Calculated properties

## cubic diamond (carbon), point defect Cd(C), charge +1, spin 3/2, about Td symmetry, nucleus: C with 4 C at 1.52 to 1.55 Å, 2.27 Å from the atom with the most spin, mean of 12 alike
PBEsol on HSE06 geometries results
isotropic ¹³C hyperfine coupling constant: 8.98 MHz
b(¹³C) (where A∥ = a + 2b): 1.76 MHz
Voronoi spin population of the atom: 0.039 electrons

## 4H-SiC in P63mc, Rh on Si's site, 4H polytype, charge -2, spin 3/2, on the hexagonal site of Si, about C3v symmetry, nucleus: C with 4 Si at 1.87 to 1.91 Å, 4.79 Å from the atom with the most spin, mean of 3 alike
PBEsol on HSE06 geometries results
isotropic ¹³C hyperfine coupling constant: 3.94 MHz
b(¹³C) (where A∥ = a + 2b): 0.51 MHz
Voronoi spin population of the atom: 0.015 electrons